* amorphous In-Zn mixed oxide with a molar In-to-Zn ratio of 1:2, O atom (bonded to 3 In and 1 Zn; to 2 In and 2 Zn without the defect; 3.84 Å from the defect) at an O vacancy holding one H (charge +1; as H on metal; the missing O was bonded to 1 In and 3 Zn; nearest metals Zn at 1.6 Å, Zn at 2.3 Å, In at 2.3 Å, Zn at 2.9 Å and Zn at 3.6 Å): DFT (r2SCAN) (remark: not checked against measurements; a learned potential made the glass; includes a lasting rearrangement of the glass; without the cell's charged background, about 0.2 eV higher per unit of positive charge; with the core hole its sign may differ) initial-state O 1s core-level binding energy shift relative to the O average in the defect-free film -0.18 eV, initial-state O 1s core-level shift (CLS) from the same atom's binding energy in the pristine structure -0.14 eV
* a-InGaZnO (In:Ga:Zn = 5:1:6), O atom (bonded to 1 Ga and 2 Zn; 3.41 Å from the defect) at an O vacancy holding one H (charge -1; as H on metal; the missing O was bonded to 4 In; nearest metals In at 1.7 Å, In at 2.2 Å, In at 2.3 Å, In at 2.6 Å and In at 3.7 Å): DFT (r2SCAN) (remark: not checked against measurements; a learned potential made the glass; it may ionize in a larger cell; metals trap two of the electrons, and in HSE06 such forms are almost never as stable as charge +1; without the cell's charged background, about 0.2 eV higher per unit of positive charge; with the core hole its sign may differ) initial-state O 1s core-level binding energy shift relative to the O average in the defect-free film -0.12 eV, initial-state O 1s core-level shift (CLS) from the same atom's binding energy in the pristine structure -0.03 eV
* amorphous InGaZnO4 (a-InGaZnO4), O atom (bonded to 2 Ga and 1 Zn; 3.86 Å from the defect) at an O vacancy (charge +2; the missing O was bonded to 2 In and 1 Zn; nearest metals In at 2.2 Å, Ga at 2.4 Å, Zn at 2.7 Å, Ga at 3.0 Å and In at 3.0 Å): DFT (r2SCAN) (remark: not checked against measurements; a learned potential made the glass; without the cell's charged background, about 0.2 eV higher per unit of positive charge; with the core hole its sign may differ) initial-state O 1s core-level binding energy shift relative to the O average in the defect-free film -0.54 eV, initial-state O 1s core-level shift (CLS) from the same atom's binding energy in the pristine structure -0.12 eV
* amorphous In-Zn mixed oxide with a molar In-to-Zn ratio of 1:3, O atom (bonded to 3 In and 1 Zn; 3.45 Å from the defect) at an O vacancy (charge 0; the missing O was bonded to 2 In and 2 Zn; nearest metals Zn at 1.5 Å, In at 1.9 Å, In at 2.4 Å, Zn at 2.6 Å and Zn at 3.0 Å): DFT (r2SCAN) (remark: not checked against measurements; a learned potential made the glass; it may ionize in a larger cell; includes a lasting rearrangement of the glass; with the core hole its sign may differ) initial-state O 1s core-level binding energy shift relative to the O average in the defect-free film 0.40 eV, initial-state O 1s core-level shift (CLS) from the same atom's binding energy in the pristine structure 0.22 eV
* amorphous In-Zn mixed oxide with a molar In-to-Zn ratio of 5:1, O atom (bonded to 3 In; to 3 In and 1 Zn without the defect; 1.63 Å from the defect) at interstitial H (charge -1; as a hydroxyl; nearest metals Zn at 2.5 Å, In at 2.6 Å, In at 2.8 Å, In at 2.9 Å and In at 2.9 Å): DFT (r2SCAN) (remark: not checked against measurements; a learned potential made the glass; it may ionize in a larger cell; metals trap two of the electrons, and in HSE06 such forms are almost never as stable as charge +1; includes a lasting rearrangement of the glass; without the cell's charged background, about 0.2 eV higher per unit of positive charge; with the core hole its sign may differ) initial-state O 1s core-level binding energy shift relative to the O average in the defect-free film -0.07 eV, initial-state O 1s core-level shift (CLS) from the same atom's binding energy in the pristine structure -0.25 eV
* amorphous Ga2O3 (a-Ga2O3), O atom (neighbours Ga at 1.85 Å (which has 4 O), Ga at 1.90 Å (5 O), Ga at 1.99 Å (4 O); H at 2.21 Å; 2.22 Å from the defect) at interstitial H (charge -1; as H on metal; nearest metals Ga at 1.6 Å, Ga at 1.7 Å, Ga at 2.5 Å, Ga at 2.6 Å and Ga at 3.2 Å): DFT (r2SCAN) (remark: not checked against measurements; a learned potential made the glass; usually not the lowest form at this charge; without the cell's charged background, about 0.2 eV higher per unit of positive charge; with the core hole its sign may differ) initial-state O 1s core-level binding energy shift relative to the O average in the defect-free film -0.17 eV, initial-state O 1s core-level shift (CLS) from the same atom's binding energy in the pristine structure -0.64 eV
* amorphous In-Zn mixed oxide with a molar In-to-Zn ratio of 1:1, O atom (bonded to 2 In and 2 Zn; 3.50 Å from the defect) at an O vacancy holding one H (charge +1; as H on metal; the missing O was bonded to 4 In; nearest metals In at 2.1 Å, In at 2.2 Å, In at 2.2 Å, In at 2.4 Å and Zn at 3.5 Å): DFT (r2SCAN) (remark: not checked against measurements; a learned potential made the glass; without the cell's charged background, about 0.2 eV higher per unit of positive charge; with the core hole its sign may differ) initial-state O 1s core-level binding energy shift relative to the O average in the defect-free film -0.12 eV, initial-state O 1s core-level shift (CLS) from the same atom's binding energy in the pristine structure 0.13 eV
* amorphous In-Ga mixed oxide with a molar In-to-Ga ratio of 3:1, O atom (bonded to 4 In; 2.55 Å from the defect) at an O vacancy holding one H (charge +1; as H on metal; the missing O was bonded to 4 In; nearest metals In at 2.0 Å, In at 2.4 Å, In at 2.5 Å, In at 2.6 Å and In at 3.2 Å): DFT (r2SCAN) (remark: not checked against measurements; a learned potential made the glass; without the cell's charged background, about 0.2 eV higher per unit of positive charge; with the core hole its sign may differ) initial-state O 1s core-level binding energy shift relative to the O average in the defect-free film 0.55 eV, initial-state O 1s core-level shift (CLS) from the same atom's binding energy in the pristine structure 0.14 eV
* a-InGaZnO (In:Ga:Zn = 2:1:1), O atom (bonded to 1 In and 2 Ga; 3.57 Å from the defect) at an O vacancy holding one H (charge +1; as H on metal; the missing O was bonded to 1 In, 1 Ga and 2 Zn; nearest metals In at 1.9 Å, Zn at 2.0 Å, Zn at 2.1 Å, Ga at 2.2 Å and Ga at 3.6 Å): DFT (r2SCAN) (remark: not checked against measurements; a learned potential made the glass; without the cell's charged background, about 0.2 eV higher per unit of positive charge; with the core hole its sign may differ) initial-state O 1s core-level binding energy shift relative to the O average in the defect-free film -0.02 eV, initial-state O 1s core-level shift (CLS) from the same atom's binding energy in the pristine structure -0.11 eV
* amorphous In-Zn mixed oxide with a molar In-to-Zn ratio of 2:1, O atom (neighbours In at 2.12 Å (which has 5 O), In at 2.16 Å (6 O), In at 2.18 Å (5 O), In at 2.24 Å (5 O)), defect-free, quenched sample 2: DFT (r2SCAN) (remark: not checked against measurements; a learned potential made the glass) initial-state O 1s core-level binding energy shift relative to the O average in the defect-free film 0.24 eV
* amorphous In-Ga mixed oxide with a molar In-to-Ga ratio of 2:1, O atom (bonded to 2 In and 1 Ga; 3.67 Å from the defect) at interstitial H (charge +1; as a hydroxyl; nearest metals Ga at 2.4 Å, In at 2.4 Å, Ga at 2.6 Å, Ga at 2.6 Å and In at 2.8 Å): DFT (r2SCAN) (remark: not checked against measurements; a learned potential made the glass; includes a lasting rearrangement of the glass; without the cell's charged background, about 0.2 eV higher per unit of positive charge; with the core hole its sign may differ) initial-state O 1s core-level binding energy shift relative to the O average in the defect-free film 0.10 eV, initial-state O 1s core-level shift (CLS) from the same atom's binding energy in the pristine structure 0.23 eV
* amorphous Ga-Zn mixed oxide with a molar Ga-to-Zn ratio of 5:1, O atom (neighbours Ga at 1.83 Å (which has 5 O), Ga at 1.90 Å (4 O), Zn at 1.99 Å (4 O); 1.79 Å from the defect) at an O vacancy holding one H (charge -1; as H on metal; the missing O was bonded to 2 Ga and 2 Zn; nearest metals Ga at 1.4 Å, Ga at 1.7 Å, Ga at 2.1 Å, Ga at 3.0 Å and Ga at 3.6 Å): DFT (r2SCAN) (remark: not checked against measurements; a learned potential made the glass; metals trap two of the electrons, and in HSE06 such forms are almost never as stable as charge +1; without the cell's charged background, about 0.2 eV higher per unit of positive charge; with the core hole its sign may differ) initial-state O 1s core-level binding energy shift relative to the O average in the defect-free film -0.95 eV, initial-state O 1s core-level shift (CLS) from the same atom's binding energy in the pristine structure -1.05 eV